Computed values

ordered Cs1.5Rb0.5K0.5Na0.5As (space group P3m1) was studied in DFT (PBEsol), where its formation energy referenced to the P-6m2 phases of Rb4KNaAs2 and Cs4KNaAs2 equals 3.051 meV per atom.